the reaction Al(CH3CH(CH2)CH3)3(g) + NiCp(NO)(g) → NiAl(s) + 4/5 CpH(g) + CH3CH(CH3)CH3(g) + 2 CH3C(CH2)CH3(g) + CO(g) + 3/5 H2(g) + 1/2 N2(g) was studied in rev-vdW-DF2 (remark: this method missed its lab check, putting depositions too far uphill), where its ΔE_elec of reaction equals -1.43 eV, its free energy change of the reaction at 200 °C, 1 bar of each gas equals -4.56 eV, its free energy change of the reaction at 300 °C, 1 bar of each gas equals -5.14 eV and its free energy change of the reaction at 400 °C, 1 bar of each gas equals -5.72 eV.

the reactant complex (RC) of the protolysis Sc(NH2)2Cl(g) + NH3(g) → Sc(NH2)3(g) + HCl(g) (singlet) was studied in PBE0-D3(BJ)//ωB97X-D3(BJ) (remark: not checked against measurements), where its enthalpy relative to the separated reactants at 298 K equals -115.1 kJ mol⁻¹.

Within RPBE-D3//r2SCAN+rVV10, HCOOH on the bare GaN(10-10) surface (coverage 1.01 per nm², reacted: split into CHO2 (on Ga) and H (on N), 1 O-H bond opened) (remark: not checked against measurements; other products may be lower) is found to have an adsorption energy with surface reaction, referenced to the gas-phase molecule (exothermic negative) of -2.76 eV.

an MFM capacitor at V = 0 (film: Pca21 Hf0.5Zr0.5O2 (001), both electrodes: W (110)) (8 cation planes thick, ordered alloy, bcc W strained to fit the film, abrupt single-domain model, polarization counted from cubic fluorite, with Mo in place of all the outermost cations and 1 O added for each outermost cation at its top interface) was studied in spin-polarized r2SCAN+rVV10 on geometries relaxed without spin (remark: not checked against measurements; an energy is sensitive to spin), where its E_up − E_down per unit area equals -0.93 J/m2.

Within HSE06 ΔSCF on r2SCAN+rVV10 geometries, an N atom (bonded to 2 C and Zr; one of 2 alike) of intact adsorbed ZrCp(NMe2)3 on clean GaAs(110) (coverage 0.74 per nm²) (remark: its lab check passed, but had no case like this) is found to have a N 1s binding energy (referenced to the vacuum level of the adsorbate-free surface, calibrated to one measured line) of 402.80 eV.

F-43m AlSb containing 2.7×10²⁰ cm⁻³ of Zn_Al defects (1.56% of Al sites) (periodic array of neutral dopants, at the undoped r2SCAN+rVV10 lattice, no spin-orbit coupling) was studied in DFT-r2SCAN (remark: not checked against measurements), where its band velocity at the Fermi surface normalized to the undoped band's (corrected for the dopant array's band folding) equals 0.97, its spectral weight retained by the unfolded band at E_F equals 92 %, its contribution of zinc orbitals to the band on the Fermi surface (FS) equals 1.4 % and its wavefunction weight of the undoped band on the replaced atom at k_F equals 0.2 %.

Within HSE06 (partly with r2SCAN force constants) + T-matrix and Boltzmann transport, substitutional Br on the O site (Br_O) in monoclinic Ga2O3 (threefold (two octahedral Ga neighbors) O site, charge +1, no free-carrier scattering, 1e20 defects/cm³) (remark: the same calculation in r2SCAN missed its lab check on dopants that give free carriers; the defect's scattering is probably a little low) is found to have an average inverse phonon lifetime due to defects at 1.5 THz of 3.4 ns⁻¹, an average inverse phonon lifetime due to defects at 2 THz of 22 ns⁻¹, an average inverse phonon lifetime due to defects at 3 THz of 51 ns⁻¹, an average inverse phonon lifetime due to defects at 4 THz of 100 ns⁻¹ and an average inverse phonon lifetime due to defects at 6 THz of 110 ns⁻¹.

Within r2SCAN+rVV10, B3-type Zn0.67Mg0.33O:Sc with cation-site occupancies of 4.17% Sc and 2.08% compensating vacancies (stress-free, one quasi-random Zn29Mg16Sc2O48 cell) is found to have a V/N_cation of 23.65 Å^3.

Within DFT-r2SCAN, near-interface N_O plus H in an a-SiO2/a-InGaZnO4 stack (6.3 Å into the amorphous InGaZnO4 from interface 2) (remark: one site in one model; includes a wider rearrangement of the stack; an unsure charge correction; its depth differs with its charge; the passivant doesn't stay bonded at the defect; not checked against measurements) is found to have a binding energy E_b referenced to an isolated H atom, positive for a bound state, with the defect charge unchanged at +5 of 3.75 eV, a binding energy E_b referenced to an isolated H atom, positive for a bound state, with the defect charge unchanged at +4 of 3.54 eV, a detachment energy of hydrogen as a free atom when the Fermi level lies at the valence band edge of amorphous InGaZnO4 of 4.82 eV and an energy gain on capture of a free H atom (positive if bound), Fermi level at the centre of the a-InGaZnO4 gap of 4.07 eV.

An O atom (bonded to 2 In and 1 Ga; 3.62 Å from the defect) at an O vacancy (charge +2; the missing O was bonded to 2 In and 2 Ga; nearest metals Ga at 2.2 Å, Ga at 2.3 Å, In at 2.3 Å, In at 2.4 Å and Ga at 3.6 Å) in a-In-Ga-O (cation ratio In:Ga = 3:1) was studied in LAK on r2SCAN geometries (remark: such values missed their lab check; a learned potential made the glass), where its ¹⁷O quadrupole coupling constant (C_Q) equals 4.78 MHz.

Within DFT-HSE06, substitutional vanadium on the Zn site in wurtzite ZnO (charge +1, spin 1, about C3v symmetry, nucleus: Zn with 4 O at 1.95 to 2.02 Å, 3.27 Å from the atom with the most spin, mean of 6 alike) (remark: the isotropic part lacks core polarization) is found to have a ⁶⁷Zn principal hyperfine coupling constant (smallest in magnitude) of 2.46 MHz, a ⁶⁷Zn HFC tensor eigenvalue of intermediate magnitude of 2.49 MHz and a largest-magnitude principal value of the ⁶⁷Zn hyperfine tensor of 3.08 MHz.

The etch step CH3F(g) → CH3 (on 1 O) + F (on 2 Sr), with the surface's Ti-O parted (CH3F breaking its C-F bond) on pristine tetragonal SrTiO3(001) with SrO termination (1.21 nm² cell) was studied in r2SCAN+rVV10 (remark: not checked against measurements), where its binding energy of the reactant on the surface before reaction (negative if bound) equals -0.45 eV and its reaction energy from the separated reactants to the product equals -1.71 eV.